DFT results

crystal	system	theory	remark	result
homogeneous gas-phase protolytic reaction between W(OH)Br4 and H2O producing W(OH)2Br3 and HBr	-	ωB97X-D3(BJ)	-	first reactant's reacting W–Br bond length 2.43 Å; Mayer bond order of the reacting W-Br bond in the first reactant 1.10; first reactant's Hirshfeld charge on tungsten 0.50 e; H–O interatomic distance for the bond undergoing reaction in the second reactant 0.96 Å; Mayer bond order of the reacting H-O bond in the second reactant 1.00
insertion channel of the gas-phase GeH2 + WBr5 reaction leading to W(GeH2Br)Br4	-	ωB97X-D3(BJ)	the bond is only partly broken in the product	interatomic distance of the former W–Br bond in the product 2.76 Å; Mayer bond order of the broken W-Br bond in the product 0.44; W-Ge distance in the product (new bond) 2.55 Å; MBO of the newly formed W–Ge bond in the product 0.84; Ge-Br distance in the product (new bond) 2.36 Å; MBO of the newly formed Ge–Br bond in the product 0.81
saddle point of the gas-phase WBr5 + (CH3)3CNH2 → W((CH3)3CNH)Br4 + HBr protolysis step	doublet path	ωB97X-D3(BJ)	-	r(W–Br) for the bond being broken 2.87 Å; bond order (Mayer) of the W–Br bond undergoing cleavage 0.44; r(H–N) for the bond being broken 1.64 Å; bond order (Mayer) of the H–N bond undergoing cleavage 0.14; W-N distance (forming bond) 1.99 Å; Mayer bond order of the forming W-N bond 1.05
metathesis reaction WBr5 + TiCl4 → WBr4Cl + TiBrCl3 in the gas phase	-	ωB97X-D3(BJ)	-	first reactant's reacting W–Br bond length 2.39 Å; Mayer bond order of the reacting W-Br bond in the first reactant 1.20; first reactant's Hirshfeld charge on tungsten 0.39 e; Ti–Cl interatomic distance for the bond undergoing reaction in the second reactant 2.16 Å; Mayer bond order of the reacting Ti-Cl bond in the second reactant 1.20; q(Ti) (Hirshfeld, second reactant) 0.42 e
the product complex of the gas-phase ligand exchange WH3Br2 + SiH4 → WH4Br + SiH3Br	doublet	ωB97X-D3(BJ)	-	d(W–Br) for the bond broken by the reaction 2.81 Å; Mayer bond index of the W-Br bond that the reaction cleaves 0.32; d(Si–H) for the bond broken by the reaction 2.26 Å; Mayer bond index of the Si-H bond that the reaction cleaves 0.11; r(W–H) for the bond made in the reaction 1.70 Å; Mayer bond order (MBO) of the W–H bond created during the reaction 0.85
the transition state of the gas-phase protolysis WBr5 + H2O2 → W(OOH)Br4 + HBr	doublet path	ωB97X-D3(BJ)	-	r(W–Br) for the bond being broken 2.75 Å; bond order (Mayer) of the W–Br bond undergoing cleavage 0.52; r(H–O) for the bond being broken 1.43 Å; bond order (Mayer) of the H–O bond undergoing cleavage 0.20; W-O distance (forming bond) 2.00 Å; Mayer bond order of the forming W-O bond 0.90
W(OH)3Br2 + H2O → W(OH)4Br + HBr TS (protolysis, gas phase)	doublet path, step 2 of 2	ωB97X-D3(BJ)	-	d(W–Br) for the bond broken by the reaction 3.96 Å; Mayer bond index of the W-Br bond that the reaction cleaves 0.05; d(H–O) for the bond broken by the reaction 1.37 Å; Mayer bond index of the H-O bond that the reaction cleaves 0.26; r(W–O) for the bond made in the reaction 2.02 Å; Mayer bond order (MBO) of the W–O bond created during the reaction 0.74